First-principles data

crystal, space group, method, mean atomic volume [Å^3/atom]
B5P3BiSb, R3m, PET-OMat-S (machine-learned potential), 14.8